Simulation summary

We ran r2SCAN+D3(BJ) on monoclinic C2H6Cl2SO (P2_1, #4) (remark: doubtful) and found that its electron effective mass m* is 3.27 m₀.

When trigonal LaSiNbO6 (P-31c, #163) is calculated with PBEsol, the electron effective mass m* is 1.35 m₀.

When hexagonal InS (P6_3/mmc, #194) is calculated with TASK, the electron effective mass m* is 0.27 m₀. Experiment gives InS (orthorhombic, Pnnm) an electron mass of 0.4 m_e.

We ran HSE06 on trigonal CdMg5SSe5 (P3m1, #156) and found that its electron effective mass m* is 0.23 m₀.

When Pb3Sc4O9 (R3) is calculated with r²SCAN, the electron effective mass m* is 0.46 m₀.

We ran HSE06 on Cd3ZnS4 (P-43m) and found that its electron effective mass m* is 0.18 m₀.

When monoclinic Te2SeSO8 (Cm, #8) (-2.4% [100] uniaxial strain) is calculated with mBEEF, the electron effective mass m* is 0.59 m₀.

When monoclinic BaPb5O6 (C2/m, #12) is calculated with PBEsol, the electron effective mass m* is 0.21 m₀.

When trigonal In3Al3P4As2 (P3m1, #156) ((0001) biaxial strain, ε = +2%) is calculated with HSE06, the electron effective mass m* is 0.12 m₀.

We ran r²SCAN on hexagonal PbZnSSe (P6_3mc, #186) and found that its electron effective mass m* is 0.99 m₀.

We ran SG4 on KCaPO4 (P21/c) and found that its electron effective mass m* is 0.57 m₀.

When monoclinic Ca2Ti2SnO8 (C2/m, #12) (under uniaxial strain of +3% in the [001] direction, other dimensions fixed) is calculated with r²SCAN (remark: doubtful), the electron effective mass m* is 2.22 m₀.

We ran SG4 on perovskite MgGeO3 (Pnma, #62) and found that its electron effective mass m* is 0.38 m₀.

When orthorhombic C6H2Br2N2O (P2_12_12_1, #19) (4 GPa) is calculated with LDA, the electron effective mass m* is 3.22 m₀.

We ran r2SCAN+D4 on orthorhombic C6H18AlCl3N2 (Pnma, #62) (-1% [100] uniaxial strain) and found that its electron effective mass m* is 1.15 m₀.

We ran MGGAC on monoclinic As4Se2S3 (C2/c, #15) (under uniaxial strain of -3.6% in the [100] direction, other dimensions fixed) and found that its electron effective mass m* is 0.58 m₀.